Computed values

According to DFT (PBEsol), In diffusion along the Σ7 (21-30)[0001] symmetric tilt grain boundary in hcp Ru (remark: the same calculation in r2SCAN missed its lab check) has a substitutional In energy relative to the most stable In site there of 0.00 eV, an energy of the In_Ru–v_Ru pair above the most favourable In configuration there of 0.99 eV and a relative energy of the In interstitial or interstitialcy, referenced to the most stable In state there of 1.14 eV. According to RPBE, diffusive transport of indium in the bulk of copper (remark: the same calculation in r2SCAN missed its lab check) has a substitutional In energy relative to the most stable In site there of 0.00 eV and an energy of the In_Cu–v_Cu pair above the most favourable In configuration there of 0.76 eV.